First-principles data

1. Zr₃Ni₄Bi₂Sb₂ (I4̄2m, #121): GW (G0W0 from r2SCAN) calculated smallest valence-to-conduction band separation at the same k-point 1.26 eV, quasiparticle renormalization factor Z at the VBM 0.75, quasiparticle weight at the conduction band minimum 0.72, calculated fundamental gap including spin–orbit effects 0.69 eV, calculated E_g^dir (with SOC) 1.23 eV
2. C₆H₆AgBF₄N₄ (Pc, #7), mobile holes (h⁺): HSE06+SOC peak thermoelectric power factor per relaxation time at 600 K 12 ×10¹⁰ W/(m K² s), peak thermoelectric power factor per relaxation time at 900 K 15 ×10¹⁰ W/(m K² s)
3. La₂Mn₃RhP₄ (P4̄m2, #115): r2SCAN+SOC magnetic anisotropy energy density -1.22 MJ/m³, magnetic anisotropy ΔE -0.46 meV per magnetic atom
4. Sr₂InTaO₆ (I4/m, #87), Mg_In center, under the most favorable growth conditions for the defect: r2SCAN with HSE06 band edges (remark: further charges may be stable; The perfect crystal gains by a distortion that a defect or a carrier set off in another calculation, so it is probably unstable at 0 K, and these numbers are for the undistorted form) formation energy with the Fermi level at midgap -0.58 eV